Calculated properties

We ran vdW-DF2 on Mn substituting for Si (next to 3 Ge and 1 Sn) in Sn5Ge4Si3 in P3m1 (1 in 9) (remark: doubtful: it includes the strain energy of another functional's geometry) and found that its ΔE_sub is 0.69 eV.

We ran DFT-HSE06 on the Cr(Ta) defect in C15 Co2Ta (1 in every 8 substituted) (remark: doubtful: the run may have ended in a false, metastable or unconverged electronic or spin state) and found that its ΔE_sub is -0.75 eV.

We ran PBEsol+SOC on a (001)-oriented CeSbTe surface in P4/nmm (slab thickness = 9.0 Å) and found that its work function Φ is 4.45 eV.

When the Ge(Ca)[0] defect in ZnCu4Ca2Ge3 in P-4m2 (30 atoms per supercell) is calculated with DFT-HSE06, the electronic DOS in a window of about ±0.4 eV centered on the Fermi energy is 0.321 states/eV per atom.

We ran r2SCAN+SOC on the Sn(Ni)[0] defect in Sn2Ni in Fm-3m (24-atom supercell, Sn-rich conditions) (remark: doubtful) and found that its E_f is 2.65 eV.

We ran DFT-r2SCAN on a (001)-oriented Fe4ScP2 surface in P42/mnm (slab thickness = 3.5 Å) and found that its work function Φ is 3.97 eV.

When MgCd5La8Ge2 in I4/mmm is calculated with PET-OMAD-S (machine-learned potential), the mean atomic volume is 27.9 Å3/atom.

When Mo2W2TaSi10 in I4/mmm is calculated with revTPSS, the electronic DOS in a window of about ±0.4 eV centered on the Fermi energy is 0.170 states/eV per atom.

We ran DFT-PBEsol on the Cu(Ru) defect (site 1 of 4) in Al8CoRu7 in Cmmm (1 in every 14 substituted) and found that its lattice parameter a is 5.922 Å, its lattice parameter b is 8.370 Å, its unit cell dimension c is 8.363 Å, its doped-site bond distance d_avg, averaged over the 8 nearest neighbours is 2.612 Å and its relative change in volume per atom is -0.206 %.

When the S(Sn)[0] defect in SnHfS2Se2 in C2 (24 atoms per supercell) is calculated with DFT-PBEsol, the electronic DOS in a window of about ±0.4 eV centered on the Fermi energy is 0.168 states/eV per atom.

We ran DFT-r2SCAN on a neutral Se vacancy in PtSeTe in P21/m (24-atom cell, from the pure elements) (remark: doubtful: it includes the strain energy of another functional's geometry) and found that its E_f is 1.52 eV.

We ran MS-B86bl on the Cl(B) defect in Ni2B (dinickel boride) in I4/mcm (1 in every 8 substituted) (remark: doubtful: it includes the strain energy of another functional's geometry) and found that its ΔE_sub is 4.90 eV.

When a (101)-oriented BiSc2O2 surface in I4/mmm (slab thickness = 7.0 Å) is calculated with DFT-r2SCAN, the theoretical bandgap is 0.00 eV.

When a (010)-oriented TaZrC2 surface in Pmmn (slab thickness = 4.6 Å) is calculated with BLYP, the electronic DOS in a window of about ±0.2 eV centered on the Fermi energy is 0.432 states/eV per atom.

When a sheet of CoSeBr in C2/m (3 layers) is calculated with DFT (LDA), the theoretical bandgap is 0.33 eV.

When Y6NiSiGe in P-6 is calculated with MACE-MPA-0 (machine-learned potential), the GH is 22.40 GPa, the Young's modulus E in the Hill approximation is 59.68 GPa, the maximum phonon frequency at Γ (simulation cell) is 208.1 cm⁻¹, the ΔH_mix relative to Y6NiSi2 (P-62m) and Y6NiGe2 (P-62m) is -0.766 meV/atom, the Poisson's ratio (Hill) is 0.332 and the polycrystalline longitudinal sound velocity is 4.152 km/s.

When the N(Se) defect (site 3 of 5) in W3NbSe5Te3 in P3m1 (1 in every 15 substituted) is calculated with DFT-HSE06, the electronic DOS in a window of about ±0.4 eV centered on the Fermi energy is 0.264 states/eV per atom.

We ran DFT-r2SCAN on K2MnF5 (potassium pentafluoromanganate(III)) in P4/mmm (remark: not the ground state) and found that its mean atomic volume is 16.9 Å3/atom.

When a neutral Zn vacancy (site 1 of 3) in MgZnSe2 in Cm (24-atom cell) is calculated with DFT-r2SCAN, the total spin moment ms of the cell is 2 μ_B and the highest spin moment of any atom is 0.379 μ_B.

We ran DFT-HSE06 on WPt12 in Im-3 and found that its theoretical bandgap is 0.00 eV.

We ran DFT-PBEsol on a (110)-oriented GaIrRuV surface in F-43m (slab thickness = 4.2 Å) (remark: doubtful) and found that its highest spin moment of any atom is 0.000 μ_B.

When BiAu4Pd4 in I4/mmm is calculated with PET-OMAD-S (machine-learned potential), the bulk modulus K is 158 GPa.

We ran PET-OMat-S (machine-learned potential) on Ca2Au3Zn6 in P-62m and found that its GH is 13.60 GPa, its Young's modulus E in the Hill approximation is 37.68 GPa, its elastic stiffness constant C11 is 71.02 GPa, its elastic stiffness constant C12 is 47.39 GPa, its elastic stiffness constant C13 is 47.52 GPa and its elastic stiffness constant C33 is 64.97 GPa.

When a (001)-oriented TlNaO2 surface in I41/amd (slab thickness = 9.4 Å) is calculated with DFT-r2SCAN (remark: doubtful), the work function Φ is 5.42 eV.